## neutral Cr atom interacting with a neutral Co atom in vacuum, lowest-lying electronic state obtained
scalar-relativistic r2SCAN results
energy of the highest occupied orbital at an internuclear distance of 1.1 Å: -3.59 eV
energy of the highest occupied orbital at an internuclear distance of 1.2 Å: -3.65 eV
energy of the highest occupied orbital at an internuclear distance of 1.3 Å: -3.70 eV
energy of the highest occupied orbital at an internuclear distance of 1.4 Å: -3.70 eV
energy of the highest occupied orbital at an internuclear distance of 1.5 Å: -2.78 eV
energy of the highest occupied orbital at an internuclear distance of 1.6 Å: -3.05 eV

## an isolated pair of neutral Au atoms, lowest electronic state found
scalar-relativistic r2SCAN results
energy of the highest occupied orbital at an internuclear distance of 1 Å: -6.56 eV
energy of the highest occupied orbital at an internuclear distance of 1.1 Å: -5.38 eV
energy of the highest occupied orbital at an internuclear distance of 1.2 Å: -5.92 eV
energy of the highest occupied orbital at an internuclear distance of 1.3 Å: -4.58 eV
energy of the highest occupied orbital at an internuclear distance of 1.4 Å: -4.67 eV
energy of the highest occupied orbital at an internuclear distance of 1.5 Å: -4.94 eV

## neutral Ni atom interacting with a neutral Ga atom in vacuum, lowest-lying electronic state obtained
scalar-relativistic r2SCAN results
energy of the highest occupied orbital at an internuclear distance of 2 Å: -4.58 eV

## neutral K atom interacting with a neutral Ni atom in vacuum, lowest-lying electronic state obtained
scalar-relativistic r2SCAN results
energy of the highest occupied orbital at an internuclear distance of 0.5 Å: -2.89 eV
energy of the highest occupied orbital at an internuclear distance of 0.6 Å: -2.34 eV
energy of the highest occupied orbital at an internuclear distance of 0.7 Å: -2.78 eV
energy of the highest occupied orbital at an internuclear distance of 0.8 Å: -3.19 eV
energy of the highest occupied orbital at an internuclear distance of 0.9 Å: -3.42 eV
energy of the highest occupied orbital at an internuclear distance of 1 Å: -3.46 eV